DFT results

Formula  Case  Functional  N 2p character of the orbital vacated on vertical ionization [%]  Ti 3d character of the orbital vacated on vertical ionization [%]  F 2p character of the orbital vacated on vertical ionization [%]  √⟨r²⟩ of the orbital emptied upon vertical ionization [Å]
gaseous TiF3(NH2)  name: amidotrifluorotitanium  ωB97M-V//ωB97X-D3(BJ)  83  10  6  1.2